DFT results

At the rev-vdW-DF2 level, Si2Cl6* on tetragonal MoSi2(110) (Mo/Si termination) shows a change in zero-point energy upon adsorption of -0.01 eV, a net Bader charge of the adsorbate of -0.97 e, a ΔΦ (after minus before adsorption) at one adsorbate per 1.25 nm² of 0.56 eV and a highest unscaled harmonic adsorbate frequency ω_max of 555 1/cm.
According to rev-vdW-DF2, NiI2 adsorbed on the (100) facet of NiAl with Al as the terminating layer has a change in zero-point energy upon adsorption of 0.02 eV, a net Bader charge of the adsorbate of -2.34 e, a ΔΦ (after minus before adsorption) at one adsorbate per 1.0 nm² of 0.44 eV and a highest unscaled harmonic adsorbate frequency ω_max of 204 1/cm.
At the rev-vdW-DF2 level, CH3CHCH2 adsorbed on Al/Cu-terminated θ-CuAl2(101) shows a change in zero-point energy upon adsorption of 0 eV, a net Bader charge of the adsorbate of -1.28 e, a ΔΦ (after minus before adsorption) at one adsorbate per 1.41 nm² of -0.08 eV and a highest unscaled harmonic adsorbate frequency ω_max of 2965 1/cm.
At the rev-vdW-DF2 level, iodine adatom on the (110) face of CoSi2 with both cobalt and silicon in the terminating layer shows a change in zero-point energy upon adsorption of 0.01 eV, a net Bader charge of the adsorbate of -0.28 e, a ΔΦ (after minus before adsorption) at one adsorbate per 1.21 nm² of -0.09 eV and a highest unscaled harmonic adsorbate frequency ω_max of 111 1/cm.